## La2Rh4AlGe3 (P-4m2), neutral vacancy on the rhodium sublattice (V_Rh) (site 3 of 3), 30-atom supercell, referenced to the pure elements
r2SCAN+D3(BJ)-ATM+SOC results
remark: doubtful: it includes the strain energy of another functional's geometry
formation energy: 1.82 eV

## La3Si2C2 (100) surface (I4/mmm), 9.5-Å-thick slab
DFT-r2SCAN results
surface energy: 1.26 J/m2